* theta-Al2O3 in C2/m, #12, pair made of fluorine on the oxygen site and a vacant oxygen site (FO–VO), charge state 0, total spin 1/2, O sites with CN = 3 (avg. O–Al 1.83 Å) and CN = 3 (avg. 1.79 Å), point group ≈ C1: r²SCAN on HSE06 geometries integrated spin density summed over all Al sites 0.69 electrons, integrated spin density summed over all F sites 0.04 electrons, integrated spin density summed over all O sites 0.27 electrons
* wurtzite AlN in P63mc, Ge on Al's site next to a vacancy of N, charge +1, spin 1/2, about Cs symmetry: DD-PBE0 on HSE06 geometries integrated spin density summed over all Al sites 0.45 electrons, integrated spin density summed over all Ge sites 0.23 electrons, integrated spin density summed over all N sites 0.33 electrons